Q: What does HSE06+SOC give for CB electrons in In2CuAgTe2Se2 [C2, #5]?
A: The thermopower at 600 K for a doping level of 1e+18 cm⁻³ is -274 uV/K and the thermopower at 600 K for a doping level of 1e+19 cm⁻³ is -115 uV/K.

Q: What does r²SCAN+SOC give for CB electrons in Bi3SeS3 [P2_1/m, #11] (remark: The undoped crystal's own electrons and holes change the coefficient by 10 μV/K or more up to 10²¹ per cm³ at 300 K, up to 10²¹ at 600 K and up to 10²¹ at 900 K, and the second set's often at heavier doping and lower temperature too. Those values, of which some even have their sign reversed, hang on the overlap, and on giving electrons and holes the same relaxation time. r2SCAN can close a real gap. HSE06 gives these bands no gap)?
A: The thermopower at 600 K for a doping level of 1e+18 cm⁻³ is -7 uV/K, the thermopower at 600 K for a doping level of 1e+19 cm⁻³ is -7 uV/K, the thermopower at 600 K for a doping level of 1e+20 cm⁻³ is -6 uV/K and the thermopower at 600 K for a doping level of 1e+21 cm⁻³ is -1 uV/K.

Q: What does r²SCAN+SOC give for valence-band holes in ZnCu2GeTe4 [I-4, #82] (remark: The undoped crystal's own electrons and holes change the coefficient by 10 μV/K or more up to 10²⁰ per cm³ at 300 K, up to 10²⁰ at 600 K and up to 10²⁰ at 900 K, and the second set's often at heavier doping and lower temperature too. Those values, of which some even have their sign reversed, hang on the overlap, and on giving electrons and holes the same relaxation time. r2SCAN can close a real gap. HSE06 gives these bands a gap of 0.37 eV)?
A: The thermopower at 600 K for a doping level of 1e+18 cm⁻³ is -13 uV/K, the thermopower at 600 K for a doping level of 1e+19 cm⁻³ is -1 uV/K, the thermopower at 600 K for a doping level of 1e+20 cm⁻³ is 87 uV/K and the thermopower at 600 K for a doping level of 1e+21 cm⁻³ is 65 uV/K.

Q: What does HSE06+SOC give for CB electrons in Al3Mo [C2/m, #12]?
A: The thermopower at 600 K for a doping level of 1e+18 cm⁻³ is -102 uV/K, the thermopower at 600 K for a doping level of 1e+19 cm⁻³ is -127 uV/K and the thermopower at 600 K for a doping level of 1e+20 cm⁻³ is -100 uV/K.

Task: estimate the r²SCAN+SOC result for CB electrons in Au2AsP2 [C2/m, #12] (remark: The undoped crystal's own electrons and holes change the coefficient by 10 μV/K or more up to 10¹⁹ per cm³ at 300 K, up to 10²⁰ at 600 K and up to 10²⁰ at 900 K, and the second set's often at heavier doping and lower temperature too. Those values hang on the overlap, and on giving electrons and holes the same relaxation time. r2SCAN can close a real gap. HSE06 gives these bands no gap).
Answer: thermopower at 600 K for a doping level of 1e+18 cm⁻³ -1 uV/K, thermopower at 600 K for a doping level of 1e+19 cm⁻³ -8 uV/K, thermopower at 600 K for a doping level of 1e+20 cm⁻³ -54 uV/K and thermopower at 600 K for a doping level of 1e+21 cm⁻³ -51 uV/K

Task: estimate the r²SCAN+SOC result for electrons in La2Mo2O9 [P1] (remark: The electrons are so heavy that they may hop rather than move in bands, which the calculation assumes).
Answer: thermopower at 600 K for a doping level of 1e+18 cm⁻³ -769 uV/K, thermopower at 600 K for a doping level of 1e+19 cm⁻³ -571 uV/K, thermopower at 600 K for a doping level of 1e+20 cm⁻³ -372 uV/K and thermopower at 600 K for a doping level of 1e+21 cm⁻³ -173 uV/K

Task: estimate the r²SCAN+SOC result for electrons in Ca2AlTaO6 [P21/c].
Answer: thermopower at 600 K for a doping level of 1e+18 cm⁻³ -713 uV/K, thermopower at 600 K for a doping level of 1e+19 cm⁻³ -516 uV/K, thermopower at 600 K for a doping level of 1e+20 cm⁻³ -322 uV/K and thermopower at 600 K for a doping level of 1e+21 cm⁻³ -151 uV/K

Task: estimate the r²SCAN+SOC result for valence-band holes in cubic scandium fluoride.
Answer: thermopower at 600 K for a doping level of 1e+18 cm⁻³ 882 uV/K, thermopower at 600 K for a doping level of 1e+19 cm⁻³ 684 uV/K, thermopower at 600 K for a doping level of 1e+20 cm⁻³ 485 uV/K and thermopower at 600 K for a doping level of 1e+21 cm⁻³ 287 uV/K

Q: What does r²SCAN+SOC give for holes in 21R-SiC [R3m]?
A: The thermopower at 600 K for a doping level of 1e+19 cm⁻³ is 490 uV/K, the thermopower at 600 K for a doping level of 1e+20 cm⁻³ is 294 uV/K and the thermopower at 600 K for a doping level of 1e+21 cm⁻³ is 121 uV/K.

Task: estimate the HSE06+SOC result for electrons in Cu2Al2Te3S [C2].
Answer: thermopower at 600 K for a doping level of 1e+18 cm⁻³ -421 uV/K, thermopower at 600 K for a doping level of 1e+19 cm⁻³ -234 uV/K and thermopower at 600 K for a doping level of 1e+20 cm⁻³ -124 uV/K

Task: estimate the r²SCAN+SOC result for valence-band holes in Y6Ca2BaO12 [P-6, #174] (remark: The holes are so heavy that they may hop rather than move in bands, which the calculation assumes).
Answer: thermopower at 600 K for a doping level of 1e+18 cm⁻³ 819 uV/K, thermopower at 600 K for a doping level of 1e+19 cm⁻³ 620 uV/K, thermopower at 600 K for a doping level of 1e+20 cm⁻³ 422 uV/K and thermopower at 600 K for a doping level of 1e+21 cm⁻³ 225 uV/K

Task: estimate the r²SCAN+SOC result for electrons in Ruddlesden-Popper Ba2ZrO4 [I4/mmm].
Answer: thermopower at 600 K for a doping level of 1e+18 cm⁻³ -585 uV/K, thermopower at 600 K for a doping level of 1e+19 cm⁻³ -387 uV/K, thermopower at 600 K for a doping level of 1e+20 cm⁻³ -190 uV/K and thermopower at 600 K for a doping level of 1e+21 cm⁻³ -51 uV/K

Q: What does r²SCAN+SOC give for holes in Mg2ZnO3 [P-3m1]?
A: The thermopower at 600 K for a doping level of 1e+18 cm⁻³ is 810 uV/K, the thermopower at 600 K for a doping level of 1e+19 cm⁻³ is 612 uV/K, the thermopower at 600 K for a doping level of 1e+20 cm⁻³ is 416 uV/K and the thermopower at 600 K for a doping level of 1e+21 cm⁻³ is 233 uV/K.

Task: estimate the HSE06+SOC result for valence-band holes in TaCuF6 [R-3, #148] (remark: The holes are so heavy that they may hop rather than move in bands, which the calculation assumes).
Answer: thermopower at 600 K for a doping level of 1e+18 cm⁻³ 896 uV/K, thermopower at 600 K for a doping level of 1e+19 cm⁻³ 697 uV/K, thermopower at 600 K for a doping level of 1e+20 cm⁻³ 498 uV/K and thermopower at 600 K for a doping level of 1e+21 cm⁻³ 299 uV/K

Task: estimate the r²SCAN+SOC result for valence-band holes in bismuth oxysulfide [P-3m1, #164].
Answer: thermopower at 600 K for a doping level of 1e+18 cm⁻³ 738 uV/K, thermopower at 600 K for a doping level of 1e+19 cm⁻³ 540 uV/K, thermopower at 600 K for a doping level of 1e+20 cm⁻³ 344 uV/K and thermopower at 600 K for a doping level of 1e+21 cm⁻³ 160 uV/K

Q: What does r²SCAN+SOC give for CB electrons in K3Rh(C2O4)2Cl2·4H2O [C2/m, #12] (remark: The electrons are so heavy that they may hop rather than move in bands, which the calculation assumes)?
A: The thermopower at 600 K for a doping level of 1e+18 cm⁻³ is -744 uV/K, the thermopower at 600 K for a doping level of 1e+19 cm⁻³ is -546 uV/K, the thermopower at 600 K for a doping level of 1e+20 cm⁻³ is -346 uV/K and the thermopower at 600 K for a doping level of 1e+21 cm⁻³ is -132 uV/K.

Task: estimate the HSE06+SOC result for holes in Hg3BeTe4 [I-42m].
Answer: thermopower at 600 K for a doping level of 1e+18 cm⁻³ 522 uV/K, thermopower at 600 K for a doping level of 1e+19 cm⁻³ 331 uV/K, thermopower at 600 K for a doping level of 1e+20 cm⁻³ 159 uV/K and thermopower at 600 K for a doping level of 1e+21 cm⁻³ 50 uV/K

Q: What does r²SCAN+SOC give for CB electrons in Ca2SrN2 [P-3m1, #164]?
A: The thermopower at 600 K for a doping level of 1e+18 cm⁻³ is -655 uV/K, the thermopower at 600 K for a doping level of 1e+19 cm⁻³ is -461 uV/K, the thermopower at 600 K for a doping level of 1e+20 cm⁻³ is -288 uV/K and the thermopower at 600 K for a doping level of 1e+21 cm⁻³ is -144 uV/K.

Q: What does HSE06+SOC give for CB electrons in RuLa3I3 [P2_1/m, #11]?
A: The thermopower at 600 K for a doping level of 1e+18 cm⁻³ is 44 uV/K, the thermopower at 600 K for a doping level of 1e+19 cm⁻³ is 30 uV/K, the thermopower at 600 K for a doping level of 1e+20 cm⁻³ is -91 uV/K and the thermopower at 600 K for a doping level of 1e+21 cm⁻³ is -68 uV/K.

Q: What does HSE06+SOC give for valence-band holes in Al2Si2O7 [C2/m, #12]?
A: The thermopower at 600 K for a doping level of 1e+18 cm⁻³ is 843 uV/K, the thermopower at 600 K for a doping level of 1e+19 cm⁻³ is 645 uV/K, the thermopower at 600 K for a doping level of 1e+20 cm⁻³ is 447 uV/K and the thermopower at 600 K for a doping level of 1e+21 cm⁻³ is 250 uV/K.

Task: estimate the hybrid DFT (HSE06) result for CB electrons in Pt3DyB [P4mm, #99].
Answer: thermopower at 600 K for a doping level of 1e+18 cm⁻³ 3 uV/K, thermopower at 600 K for a doping level of 1e+19 cm⁻³ 2 uV/K, thermopower at 600 K for a doping level of 1e+20 cm⁻³ 2 uV/K and thermopower at 600 K for a doping level of 1e+21 cm⁻³ -2 uV/K

Q: What does r²SCAN+SOC give for CB electrons in B2CS [I-42d, #122]?
A: The thermopower at 600 K for a doping level of 1e+18 cm⁻³ is -568 uV/K, the thermopower at 600 K for a doping level of 1e+19 cm⁻³ is -371 uV/K, the thermopower at 600 K for a doping level of 1e+20 cm⁻³ is -186 uV/K and the thermopower at 600 K for a doping level of 1e+21 cm⁻³ is -54 uV/K.

Task: estimate the HSE06+SOC result for valence-band holes in rubidium perrhenate [I4_1/a, #88] (remark: The holes are so heavy that they may hop rather than move in bands, which the calculation assumes).
Answer: thermopower at 600 K for a doping level of 1e+18 cm⁻³ 872 uV/K, thermopower at 600 K for a doping level of 1e+19 cm⁻³ 674 uV/K, thermopower at 600 K for a doping level of 1e+20 cm⁻³ 475 uV/K and thermopower at 600 K for a doping level of 1e+21 cm⁻³ 278 uV/K

Task: estimate the r²SCAN+SOC result for electrons in Pd2Si [P-62m] (remark: The undoped crystal's own electrons and holes change the coefficient by 10 μV/K or more up to 10²¹ per cm³ at 300 K, up to 10²¹ at 600 K and up to 10²¹ at 900 K, and the second set's often at heavier doping and lower temperature too. Those values, of which some even have their sign reversed, hang on the overlap, and on giving electrons and holes the same relaxation time. HSE06 gives these bands no gap).
Answer: thermopower at 600 K for a doping level of 1e+18 cm⁻³ 11 uV/K, thermopower at 600 K for a doping level of 1e+19 cm⁻³ 11 uV/K, thermopower at 600 K for a doping level of 1e+20 cm⁻³ 11 uV/K and thermopower at 600 K for a doping level of 1e+21 cm⁻³ 11 uV/K